Relaxed structures from a DFT study of S on As's site at the Al core of the 30° Shockley partial in AlAs (F-43m)

They can include metastable forms and reference structures, such as a clean host or a free molecule. Learned potentials proposed many of the starting structures, and made any amorphous part.

The defect in the dipole's cell (Al288As287S, charge +1), relaxed in r2SCAN:
576
Lattice="21.4726 -19.6914 0.9582 20.3661 19.6914 -0.876 0 0 16.0645" pbc="T T T"
As 12.514 9.421 -0.378
Al 14.84 10.242 -0.254
Al 28.769 10.236 -0.315
As 24.191 6.127 -0.176
As 17.223 6.171 -0.205
Al 19.543 6.943 -0.174
Al 26.506 6.942 -0.232
S 19.516 9.41 -0.185
As 26.46 9.4 -0.235
Al 21.846 10.227 -0.181
As 14.872 12.698 -0.228
Al 17.197 13.518 -0.151
Al 24.148 13.488 -0.177
Al 17.299 3.694 -0.138
Al 24.263 3.667 -0.12
As 21.811 12.669 -0.146
As 24.163 15.947 -0.1
As 17.277 15.97 -0.063
Al 15.243 0.424 0.038
Al 22.066 0.398 0.028
Al 19.609 16.809 -0.041
As 12.997 -0.453 0.125
Al 26.907 -2.862 0.222
Al 13.018 -2.92 0.28
As 29.341 -6.949 0.382
As 31.691 -3.595 0.369
Al 10.746 -6.308 0.464
Al 31.667 -6.078 0.473
As 10.78 -3.895 0.47
As 8.4 -7.014 0.593
Al 6.099 -2.904 0.71
Al 34.043 -2.816 0.827
As 6.149 -0.431 0.849
Al 3.912 0.446 0.958
As 41.281 -0.423 1.065
Al 38.98 0.41 1.131
As 34.212 -0.375 1.226
As 4.238 2.888 1.208
Al 6.597 3.69 1.273
As 6.655 6.15 1.373
Al 34.546 3.748 1.476
As 34.585 6.198 1.512
As 32.238 3.02 1.634
Al 8.999 6.939 1.554
Al 11.347 10.272 1.609
As 11.441 2.821 1.664
As 13.706 6.141 1.708
Al 29.957 7.006 1.657
As 16.04 9.408 1.747
As 29.934 9.453 1.675
As 9.598 -0.613 1.754
Al 13.763 3.68 1.786
Al 27.727 3.679 1.827
As 27.664 6.141 1.77
As 20.704 6.161 1.839
Al 16.033 6.946 1.801
Al 23.037 6.938 1.83
As 22.966 9.397 1.82
Al 18.345 10.233 1.833
Al 25.301 10.221 1.772
As 18.378 12.677 1.837
As 25.295 12.674 1.815
As 30.08 -0.428 1.919
As 18.457 2.866 1.893
As 25.421 2.857 1.893
Al 20.77 3.681 1.894
Al 20.695 13.517 1.884
Al 23.062 16.806 1.937
As 23.254 -0.419 2.037
Al 25.562 0.399 2.003
As 20.741 15.971 1.959
As 16.304 -0.412 2.101
Al 11.787 0.405 2.054
Al 18.608 0.407 2.053
As 18.761 -16.819 2.209
Al 21.075 -15.986 2.17
As 21.144 -13.526 2.247
As 21.079 -3.691 2.18
Al 16.438 -2.872 2.209
Al 23.396 -2.875 2.183
Al 16.527 -12.691 2.308
Al 23.466 -12.706 2.255
As 16.53 -10.235 2.332
As 23.492 -10.245 2.282
Al 18.844 -9.422 2.286
Al 25.819 -9.429 2.325
As 18.822 -6.964 2.268
As 25.811 -6.968 2.296
Al 21.138 -6.149 2.25
As 14.139 -3.705 2.307
As 28.097 -3.688 2.271
Al 30.419 -2.829 2.306
Al 32.213 0.668 2.303
Al 14.181 -6.166 2.35
Al 28.138 -6.145 2.366
Al 9.565 -3.015 2.395
As 30.499 -10.274 2.467
Al 11.893 -9.453 2.464
As 11.879 -7.004 2.496
As 32.838 -6.943 2.512
Al 7.241 -6.205 2.611
Al 35.177 -6.152 2.73
As 7.253 -3.755 2.668
Al 7.502 0.416 2.735
As 35.239 -3.695 2.816
Al 37.591 -2.885 2.912
As 2.844 -0.423 2.974
Al 0.552 0.421 3.034
As 37.82 -0.433 3.116
Al 35.517 0.373 3.216
As 7.82 2.826 3.266
As 35.666 2.855 3.445
Al 33.433 6.994 3.541
Al 10.188 3.594 3.606
As 10.184 6.079 3.59
As 12.528 9.419 3.633
Al 31.145 3.823 3.675
As 31.102 6.257 3.662
Al 12.51 6.943 3.695
Al 28.772 10.245 3.695
As 14.941 2.856 3.833
As 28.888 2.859 3.825
As 17.208 6.129 3.816
As 24.19 6.135 3.839
Al 26.504 6.956 3.78
As 19.525 9.401 3.812
As 26.456 9.414 3.773
Al 14.86 10.24 3.763
Al 21.842 10.237 3.844
As 14.872 12.7 3.787
Al 24.17 13.515 3.843
As 21.942 2.869 3.913
Al 17.272 3.668 3.886
Al 24.256 3.674 3.892
Al 19.53 6.94 3.854
As 21.85 12.692 3.874
Al 17.203 13.501 3.867
As 24.22 15.977 3.915
As 26.687 -0.421 4.046
Al 22.09 0.407 4.031
Al 28.992 0.38 3.964
As 17.264 15.96 3.955
Al 19.59 16.806 3.981
As 19.793 -0.417 4.053
Al 15.081 0.405 4.077
As 22.224 -16.811 4.172
Al 17.601 -15.995 4.231
Al 24.553 -15.98 4.181
As 17.606 -3.696 4.213
As 24.573 -3.695 4.213
Al 19.913 -2.875 4.179
Al 26.896 -2.869 4.247
As 12.745 -0.429 4.19
As 17.669 -13.53 4.301
As 24.628 -13.521 4.266
Al 19.983 -12.706 4.263
Al 26.961 -12.705 4.33
As 20.001 -10.244 4.291
As 26.998 -10.24 4.346
Al 22.321 -9.427 4.287
As 15.353 -6.975 4.342
As 22.305 -6.967 4.267
Al 17.661 -6.154 4.278
Al 24.63 -6.153 4.291
Al 12.956 -2.884 4.3
As 13.067 -10.254 4.441
Al 15.374 -9.43 4.352
As 29.345 -6.945 4.398
As 31.706 -3.587 4.381
Al 29.333 -9.42 4.451
Al 10.688 -6.149 4.488
Al 31.673 -6.074 4.488
As 10.643 -3.658 4.5
As 8.391 -6.994 4.607
Al 6.177 -2.895 4.722
Al 34.082 -2.848 4.831
As 6.439 -0.431 4.816
Al 4.098 0.416 4.943
Al 32.283 0.668 4.892
As 41.215 -0.424 5.094
Al 38.919 0.413 5.166
As 4.269 2.872 5.214
As 34.423 -0.443 5.261
Al 6.615 3.68 5.271
As 6.665 6.144 5.377
Al 34.569 3.753 5.478
As 34.593 6.201 5.531
Al 9.005 6.939 5.562
Al 11.354 10.271 5.62
As 11.394 2.79 5.705
As 32.28 2.999 5.655
As 13.693 6.119 5.729
Al 29.948 7.016 5.686
As 29.928 9.46 5.693
Al 13.736 3.653 5.811
Al 27.714 3.685 5.816
As 27.655 6.147 5.782
Al 16.024 6.941 5.81
Al 23.026 6.945 5.847
As 16.021 9.404 5.779
As 22.99 9.402 5.84
Al 18.343 10.229 5.831
Al 25.307 10.216 5.799
As 25.295 12.67 5.837
As 18.461 2.859 5.906
As 25.409 2.86 5.905
Al 20.777 3.673 5.918
As 20.708 6.133 5.859
As 18.372 12.684 5.867
Al 20.692 13.516 5.889
Al 23.068 16.814 5.938
As 30.276 -0.362 5.961
Al 18.62 0.403 6.037
Al 25.527 0.401 6.034
As 20.749 15.972 5.965
As 16.323 -0.423 6.053
As 23.227 -0.42 6.064
As 18.746 -16.817 6.226
Al 21.064 -15.984 6.188
As 21.075 -3.692 6.202
Al 16.437 -2.88 6.209
Al 23.39 -2.875 6.201
As 21.14 -13.524 6.264
Al 16.533 -12.688 6.324
Al 23.462 -12.698 6.272
As 23.493 -10.238 6.298
Al 18.844 -9.421 6.305
Al 25.822 -9.421 6.344
As 18.82 -6.963 6.29
As 25.82 -6.958 6.313
Al 14.184 -6.174 6.35
Al 21.136 -6.15 6.27
As 14.139 -3.716 6.285
As 28.123 -3.666 6.284
Al 30.451 -2.793 6.319
Al 11.655 0.39 6.272
As 16.531 -10.233 6.354
Al 11.89 -9.457 6.447
As 11.88 -7.01 6.442
Al 28.15 -6.13 6.382
As 30.505 -10.275 6.479
As 32.84 -6.943 6.528
Al 7.238 -6.216 6.641
Al 9.537 -3.011 6.633
As 7.231 -3.77 6.723
Al 35.18 -6.155 6.755
As 35.229 -3.696 6.856
Al 37.581 -2.883 6.937
As 2.873 -0.413 6.919
Al 0.574 0.422 7.001
Al 7.369 0.443 6.959
As 37.771 -0.426 7.173
As 9.539 -0.605 7.256
Al 35.469 0.432 7.305
As 7.781 2.862 7.304
As 35.666 2.89 7.473
Al 10.164 3.611 7.636
As 10.173 6.09 7.609
Al 33.425 7.002 7.555
Al 31.121 3.76 7.666
As 31.109 6.211 7.668
Al 12.504 6.945 7.71
As 12.517 9.42 7.655
Al 28.768 10.236 7.718
As 14.963 2.857 7.844
As 28.852 2.885 7.83
As 17.215 6.139 7.827
Al 26.498 6.945 7.8
As 19.514 9.409 7.846
As 26.461 9.402 7.798
Al 14.85 10.233 7.778
As 14.879 12.693 7.804
Al 29.027 0.435 7.913
As 21.943 2.857 7.939
Al 17.282 3.682 7.893
Al 24.256 3.673 7.912
As 24.184 6.131 7.856
Al 19.537 6.951 7.859
Al 21.833 10.228 7.85
As 21.838 12.684 7.886
Al 17.209 13.511 7.879
Al 24.152 13.504 7.855
As 24.173 15.961 7.932
As 26.725 -0.41 8.032
As 17.279 15.967 7.969
Al 19.609 16.809 7.991
As 19.756 -0.417 8.078
Al 15.236 0.413 8.07
Al 22.065 0.398 8.06
As 22.23 -16.811 8.179
Al 24.561 -15.982 8.184
As 17.587 -3.691 8.232
As 24.581 -3.686 8.227
Al 19.899 -2.874 8.197
As 12.992 -0.462 8.157
Al 17.608 -15.989 8.256
As 17.672 -13.526 8.32
As 24.632 -13.522 8.273
Al 19.985 -12.704 8.281
Al 26.967 -12.715 8.339
As 20.005 -10.243 8.308
Al 22.324 -9.424 8.304
As 22.311 -6.964 8.283
Al 17.649 -6.151 8.296
Al 24.634 -6.146 8.305
Al 13.015 -2.926 8.312
Al 26.906 -2.86 8.255
As 27.002 -10.247 8.36
Al 15.36 -9.426 8.369
As 15.335 -6.968 8.362
As 29.344 -6.95 8.414
As 31.694 -3.597 8.401
As 13.043 -10.232 8.458
Al 29.336 -9.425 8.465
Al 10.745 -6.309 8.497
Al 31.672 -6.08 8.505
As 10.778 -3.898 8.502
As 8.4 -7.014 8.625
Al 6.105 -2.896 8.743
Al 34.048 -2.82 8.86
As 6.151 -0.424 8.882
Al 3.913 0.448 8.99
As 41.283 -0.422 9.097
Al 38.98 0.407 9.163
As 4.238 2.89 9.24
As 34.214 -0.378 9.259
Al 6.597 3.691 9.306
As 6.655 6.151 9.406
Al 34.546 3.747 9.508
As 34.585 6.197 9.544
Al 9 6.939 9.586
Al 11.352 10.269 9.643
As 11.439 2.819 9.697
As 32.238 3.019 9.665
As 13.704 6.138 9.74
Al 29.954 7.007 9.69
As 29.931 9.453 9.711
As 9.597 -0.614 9.787
Al 13.76 3.678 9.815
As 27.66 6.144 9.802
Al 16.033 6.951 9.817
As 16.025 9.411 9.8
Al 25.308 10.221 9.814
As 25.3 12.676 9.845
As 30.08 -0.429 9.949
As 18.455 2.86 9.922
As 25.418 2.86 9.925
Al 20.772 3.674 9.935
Al 27.724 3.681 9.86
As 20.706 6.134 9.873
Al 23.025 6.947 9.863
As 22.991 9.405 9.853
Al 18.345 10.233 9.856
As 18.37 12.688 9.89
Al 20.69 13.517 9.901
Al 25.56 0.402 10.036
As 20.743 15.972 9.991
Al 23.062 16.809 9.967
As 16.302 -0.416 10.133
As 23.251 -0.416 10.072
Al 11.786 0.404 10.085
Al 18.605 0.404 10.085
As 18.76 -16.821 10.241
Al 21.074 -15.987 10.202
As 21.078 -3.69 10.212
Al 16.436 -2.875 10.242
Al 23.394 -2.873 10.216
As 21.144 -13.527 10.279
Al 16.527 -12.691 10.34
Al 23.466 -12.706 10.287
As 23.493 -10.245 10.314
Al 18.843 -9.422 10.318
As 18.821 -6.964 10.3
As 25.811 -6.968 10.328
Al 21.138 -6.149 10.282
As 14.137 -3.708 10.34
As 28.097 -3.688 10.302
Al 30.42 -2.83 10.337
Al 32.214 0.667 10.334
As 16.529 -10.235 10.364
Al 25.82 -9.429 10.356
Al 14.18 -6.168 10.383
Al 28.139 -6.145 10.397
Al 9.566 -3.015 10.428
As 30.502 -10.275 10.502
Al 11.89 -9.453 10.498
As 11.878 -7.004 10.529
As 32.842 -6.945 10.546
Al 7.243 -6.204 10.644
As 7.255 -3.753 10.7
Al 35.184 -6.157 10.76
As 35.243 -3.699 10.85
Al 7.503 0.418 10.768
Al 37.597 -2.893 10.946
As 2.845 -0.42 11.007
As 37.822 -0.438 11.15
Al 0.553 0.421 11.066
Al 35.52 0.37 11.248
As 7.82 2.828 11.299
As 35.666 2.853 11.476
Al 10.189 3.594 11.638
As 10.183 6.079 11.624
Al 33.433 6.994 11.572
Al 31.145 3.822 11.706
As 31.102 6.256 11.693
Al 12.51 6.943 11.724
As 12.525 9.418 11.679
Al 28.773 10.245 11.735
As 17.208 6.129 11.84
Al 26.505 6.957 11.815
As 26.457 9.415 11.818
Al 14.858 10.24 11.795
As 14.871 12.699 11.827
As 14.941 2.856 11.863
As 28.888 2.858 11.855
Al 17.272 3.668 11.91
Al 24.257 3.675 11.927
As 24.191 6.136 11.868
Al 19.53 6.94 11.867
As 19.525 9.401 11.882
Al 21.843 10.238 11.857
As 21.85 12.693 11.897
Al 17.203 13.5 11.899
Al 24.17 13.516 11.867
As 24.22 15.977 11.945
Al 28.993 0.38 11.995
As 21.942 2.871 11.958
As 17.265 15.958 12.001
Al 19.591 16.805 12.01
As 19.793 -0.417 12.086
As 26.687 -0.421 12.077
Al 15.081 0.406 12.108
Al 22.09 0.408 12.07
As 22.223 -16.81 12.205
Al 24.553 -15.98 12.214
As 17.606 -3.695 12.246
As 24.573 -3.695 12.245
Al 19.913 -2.875 12.212
As 12.745 -0.429 12.222
Al 17.601 -15.996 12.263
As 17.669 -13.531 12.332
As 24.628 -13.521 12.299
Al 19.983 -12.706 12.295
As 20.001 -10.244 12.323
Al 22.321 -9.427 12.319
As 22.305 -6.967 12.299
Al 17.662 -6.153 12.311
Al 24.63 -6.153 12.322
Al 12.956 -2.884 12.333
Al 26.896 -2.869 12.278
Al 26.96 -12.705 12.362
As 26.998 -10.24 12.378
Al 15.374 -9.43 12.384
As 15.353 -6.975 12.375
As 29.345 -6.945 12.43
As 31.707 -3.587 12.412
As 13.067 -10.254 12.473
Al 29.332 -9.42 12.483
Al 10.689 -6.149 12.521
Al 31.673 -6.074 12.517
As 10.643 -3.658 12.533
As 8.391 -6.993 12.641
Al 6.178 -2.895 12.753
As 6.439 -0.431 12.848
Al 34.083 -2.848 12.861
Al 32.283 0.667 12.923
Al 4.098 0.416 12.976
As 41.216 -0.425 13.128
Al 38.919 0.412 13.199
As 4.268 2.872 13.247
As 34.423 -0.443 13.293
Al 6.615 3.679 13.305
As 6.664 6.143 13.41
Al 34.57 3.752 13.509
As 34.594 6.201 13.562
Al 9.004 6.939 13.595
As 11.398 2.792 13.739
As 32.281 2.998 13.686
Al 29.952 7.015 13.718
As 29.932 9.459 13.728
Al 11.345 10.273 13.654
Al 13.741 3.655 13.842
Al 27.717 3.683 13.848
As 13.694 6.123 13.761
As 27.659 6.145 13.814
Al 16.026 6.938 13.827
As 16.036 9.401 13.834
Al 25.3 10.218 13.84
As 18.462 2.866 13.936
As 25.413 2.858 13.937
As 20.707 6.161 13.892
Al 23.039 6.937 13.88
As 22.964 9.396 13.873
Al 18.344 10.231 13.855
As 18.38 12.673 13.922
As 25.289 12.669 13.867
Al 20.698 13.517 13.906
As 30.277 -0.363 13.992
Al 20.775 3.681 13.96
As 20.748 15.97 13.998
Al 23.068 16.811 13.968
As 16.325 -0.418 14.086
As 23.229 -0.421 14.098
Al 18.622 0.407 14.07
Al 25.529 0.399 14.066
Al 21.064 -15.984 14.22
As 21.075 -3.692 14.235
Al 16.438 -2.877 14.241
Al 23.391 -2.877 14.235
As 18.746 -16.818 14.258
As 21.139 -13.524 14.296
Al 23.461 -12.698 14.305
As 23.492 -10.238 14.33
Al 18.845 -9.421 14.337
As 18.82 -6.963 14.322
As 25.819 -6.959 14.344
Al 21.137 -6.15 14.302
As 14.14 -3.713 14.317
As 28.122 -3.666 14.315
Al 30.45 -2.793 14.349
Al 11.657 0.391 14.305
Al 16.533 -12.688 14.356
As 16.532 -10.233 14.386
Al 25.821 -9.421 14.375
Al 14.185 -6.172 14.382
Al 28.149 -6.13 14.413
As 30.499 -10.275 14.513
Al 11.893 -9.456 14.48
As 11.881 -7.009 14.475
As 32.835 -6.942 14.561
Al 7.236 -6.217 14.674
Al 9.537 -3.012 14.666
Al 35.173 -6.15 14.785
As 7.229 -3.772 14.755
As 35.226 -3.694 14.89
Al 37.576 -2.877 14.971
As 2.873 -0.416 14.951
Al 0.574 0.421 15.034
Al 7.368 0.441 14.992
As 37.769 -0.422 15.207
As 9.54 -0.605 15.288
Al 35.467 0.434 15.337
As 7.781 2.861 15.336
As 35.665 2.891 15.506
As 10.174 6.091 15.641
Al 33.428 7.002 15.586
Al 10.165 3.612 15.669
Al 31.124 3.758 15.698
As 31.112 6.21 15.7
Al 12.505 6.946 15.742
Al 29.029 0.433 15.945
As 14.976 2.874 15.877
As 28.855 2.884 15.862
As 21.946 2.86 15.971
As 19.757 -0.415 16.11
As 26.727 -0.412 16.064
As 22.23 -16.812 16.211
Al 24.561 -15.983 16.217
Al 19.9 -2.873 16.229
Al 17.608 -15.988 16.287
As 24.631 -13.523 16.305
Al 19.985 -12.704 16.314
As 20.005 -10.243 16.34
Al 22.324 -9.425 16.337
As 22.311 -6.965 16.315
Al 17.65 -6.15 16.328
Al 24.634 -6.148 16.338
As 17.588 -3.689 16.264
As 24.583 -3.689 16.259
As 17.671 -13.526 16.352
Al 26.965 -12.715 16.372
As 26.998 -10.248 16.392
Al 15.363 -9.425 16.401
As 15.337 -6.967 16.394
As 13.047 -10.232 16.49
Al 29.33 -9.425 16.498
